MgVO2 (magnesium vanadium oxide) (P4/mmm) by the RPA on the spins' coupling (on r2SCAN+U's orbitals) => RPA energy gain of ferromagnetic over antiparallel alignment -258 meV per magnetic atom